[r2SCAN on HSE06 geometries] wurtzite GaN, native N interstitial, charge 0, spin 1/2, about Cs symmetry, nucleus: Ga with 4 N at 1.90 to 1.93 Å, 1.9 Å from the atom with the most spin: quadrupole coupling eQVzz/h of ⁶⁹Ga = 13.2 MHz, net spin on the atom (in its Voronoi cell) = 0.003 electrons
[r2SCAN on HSE06 geometries] monoclinic Ga2O3, Ga vacancy adjacent to a substitutional F impurity at the O site, charge 0, spin 1, on the Ga site with 4 O at a mean 1.84 Å and the O site with 3 Ga at a mean 1.91 Å, about C1 symmetry, nucleus: Ga with 4 O at 1.83 to 1.86 Å, 6.23 Å from the atom with the most spin: quadrupole coupling eQVzz/h of ⁶⁹Ga = -20.4 MHz, net spin on the atom (in its Voronoi cell) = -0.004 electrons
[DD-PBE0 on HSE06 geometries] InGaZnO4 [P2/m], Ga vacancy adjacent to a substitutional W impurity at the In site, Ga and Zn ordered in rows, charge +2, spin 1, on the In site with 6 O at a mean 2.19 Å, about C1 symmetry, nucleus: Ga with 5 O at 1.86 to 2.17 Å, 4.01 Å from the atom with the most spin: quadrupole coupling eQVzz/h of ⁶⁹Ga = -13.3 MHz, net spin on the atom (in its Voronoi cell) = -0.010 electrons
[PBEsol on HSE06 geometries] low quartz (SiO2), substitutional P impurity at the Si site adjacent to a substitutional Ga impurity at the Si site, charge -1, spin 1/2, about C1 symmetry, nucleus: Ga with 4 O at 1.79 to 1.83 Å, part of the defect, 3.14 Å from the atom with the most spin (remark: this charge is never the stable one): quadrupole coupling eQVzz/h of ⁶⁹Ga = 12.0 MHz, net spin on the atom (in its Voronoi cell) = 0.001 electrons